Computed values

compound  symmetry  method  net spin moment [μB per atom]  experiment
Zr-Mn-Rh compound Zr4MnRh3  P4/mmm, tetragonal  r²SCAN  0.00  -
Mg3Mn2O8  Cmce  r²SCAN+U  0.00  -
Rb3Co(NO3)Cl4  Pnma, orthorhombic  r²SCAN+U  0.00  -
ordered La2Mg0.5Zn0.5  P4/mmm, tetragonal  r²SCAN  0.29  -
V-Pd-Pt compound VPd8Pt2  C2/m, monoclinic  r²SCAN  0.02  -
Ba-Sr-Mg compound Ba4SrMg  P4/mmm, tetragonal  r²SCAN  0.06  -
hexagonal CsNiF3  P63/mmc, hexagonal  r²SCAN+U  0.40  CsNiF3 (phase not stated): saturation moment per atom 0.12 μB (4.2 K, not the form ordering near 2.7 K)
Fe-Ir compound FeIr7  Fm-3m, cubic  r²SCAN  0.00  -